## HfO2 (space group Pca21), interstitial H, charge 0, spin 1/2, about C1 symmetry, nucleus: Hf with 7 O at 2.03 to 2.27 Å, 4.66 Å from the atom with the most spin
r²SCAN on HSE06 geometries results
remark: this charge is never the stable one; the electron may be partly the host's own
net unpaired spin inside the atomic Voronoi polyhedron: 0.007 electrons

## Zn-Hf co-doped wurtzite Al0.67Sc0.33N with 2.08% Zn and 2.08% Hf on the cation sites, fully relaxed, single Al30Sc16HfZnN48 SQS
DFT (PBEsol) results
remark: not checked against measurements
lattice constant a: 3.284 Å
c: 4.973 Å

## rutile-type vanadium(II) fluoride
RPBE//rev-vdW-DF2 results
remark: has imaginary modes; open d shells are described poorly without a U; only collinear orders in a small cell were searched
total magnetization per formula unit: 0.00 μB
maximum local moment m_max: 2.67 μB

## low-density amorphous structure of InGaZnO4 at 5.24 grams per cubic centimetre, O atom (neighbours Ga at 1.89 Å (which has 4 O), Zn at 1.89 Å (2 O), Zn at 1.97 Å (4 O); 3.33 Å from the defect) at an O vacancy (charge +1; the missing O was bonded to 2 In and 1 Zn; nearest metals Zn at 1.9 Å, In at 2.3 Å, In at 2.5 Å, Ga at 3.1 Å and Ga at 3.8 Å)
HSE06 on r²SCAN geometries results
remark: not checked against measurements; a learned potential made the glass; this form is never the stable one in HSE06
A_iso(¹⁷O): -52.8 MHz
¹⁷O HFC tensor principal value of least magnitude: -44.2 MHz
¹⁷O hyperfine coupling A_yy (intermediate-magnitude principal value): -45.1 MHz
principal value of A(¹⁷O) with the largest magnitude: -69.0 MHz

## amorphous In-Ga-Zn oxide (In:Ga:Zn = 5:1:3), In atom (bonded to 5 O and 1 H; to 6 O without the defect; 2.05 Å from the defect) at an O vacancy holding one H (charge +1; as H on metal; the missing O was bonded to 3 In and 1 Zn; nearest metals In at 2.0 Å, In at 2.4 Å, In at 2.5 Å, Zn at 2.9 Å and In at 3.4 Å)
HSE06 on r²SCAN geometries results
remark: such values missed their lab check, which had only other elements; a learned potential made the glass; the structure isn't a minimum in HSE06
¹¹⁵In quadrupolar coupling constant C_Q: 170 MHz

## gas-phase dissociative electron attachment e⁻ + MoMe(CO)3 → Mo(CO)3 + CH3⁻
B2GP-PLYP-D3(BJ)//ωB97X-D3(BJ) results
remark: not checked against measurements
minimum energy thermochemically required for the reaction at 0 K: 1.58 eV

## NO(a) → N(a) + O(a) dissociation step on the Mo(110) facet
harmonic transition-state theory on rev-vdW-DF2 results
remark: this method missed its lab check on barriers; no saddle was found on the path
decadic logarithm of the forward rate coefficient in s⁻¹ at 200 °C: 13.0
decadic logarithm of the forward rate coefficient in s⁻¹ at 300 °C: 13.1
decadic logarithm of the forward rate coefficient in s⁻¹ at 400 °C: 13.1
lg(k_rev/s⁻¹) at 300 °C, site-normalised, unit coverages: -14.5

## the gas-phase dissociative ionization e⁻ + C2F5Cl → CF2ClCF2⁺ + F + 2 e⁻, parent molecule: chloropentafluoroethane
CCSD(T)//ωB97X-D3(BJ) results
minimum energy thermochemically required for the reaction at 0 K: 14.29 eV